Within GGA-PBEsol, the band of the symmetric Ge-H stretch of GeH3 bonded to Si (one mode per cell) at the reacting site after the step GeH4(g) → GeH3* + H* (at two bonded surface atoms (bare Si and bare Si)) on Si(110) surface with all other sites capped by H (supercell cross-section 1.3 nm²) (remark: not checked against measurements; the product may have lower forms) is found to have a surface-normal component of the infrared intensity per cell of 34 km/mol.
Within GGA-PBEsol, the band of the Si-O stretch of OH bonded to Hf and Si (one mode per cell) at the reacting site before the step O-H* + O-HfCl3* → (O)2HfCl2* + HCl (earlier: HfCl4 binds at O-H and loses Cl as HCl) on amorphous SiO2 with 4.1 OH/nm² (supercell cross-section 1.5 nm²) (remark: not checked against measurements; one small patch, and a learned potential made the glass; rough, from few k-points) is found to have an I_IR per cell (in-plane, x + y) of 180 km/mol.